Task: estimate the r2SCAN result for PtSi₁₅C₁₆ in I-42m.
Answer: magnetic moment 0.00 μB/atom

Task: estimate the r2SCAN result for the (001) surface of Pd5PtSi in P4/mmm (slab: large).
Answer: Ead of H using r²SCAN -0.84 eV, Ead of S using r²SCAN -3.022 eV and r2SCAN adsorption energy of H relative to that of S 2.18 eV

Task: estimate the r²SCAN+U result for FeIn₁₁Mo₁₂O₄₈ in Cmmm (remark: the magnetic order is undecided).
Answer: max. atomic moment 4.03 Bohr magnetons, magnetisation μ0M 0.09 T and magnetic energy difference ΔE = E_other − EFM (lowest-energy other order) -8 meV per magnetic atom

Q: What does r2SCAN give for Li₃Fe₂CrO₆ in C2/m?
A: The magnetic moment is 0.00 μB/atom.

Q: What does r²SCAN, from the Fermi surface give for Ti₂VRh₅ in Pbam?
A: The ⟨ħω_p⟩ is 2.92 eV.

Q: What does PBEsol give for La₄Si₃ in I-43d?
A: The modulus of elasticity in shear is 31 GPa and the Young's modulus (Y) is 79 GPa.

Q: What does r2SCAN give for NaCH₂ON₅·2H₂O in C2/c?
A: The V/N is 9.8 Å^3/atom.

Q: What does HSE06 give for In26RuN27 in F-43m?
A: The magnetic moment is 0.00 μB/atom.

Q: What does PBEsol give for NiAs-type NiBi in P6₃/mmc?
A: The magnetic moment is 0.00 μB/atom.

Task: estimate the r2SCAN result for In₃AsO₇ in P2₁/m.
Answer: ρ_calc 7.04 g/cm^3, energy relative to competing phases 24 meV/atom and atomisation energy per atom 4.41 eV/atom

Task: estimate the a fit to the RPA's screening (on r²SCAN's bands) result for CdZn₂Te₃ in Cc.
Answer: screening parameter 1.16 Å⁻¹

Q: What does r2SCAN give for the (110) surface of B2 ScZn in Pm-3m?
A: The work function is 3.92 eV.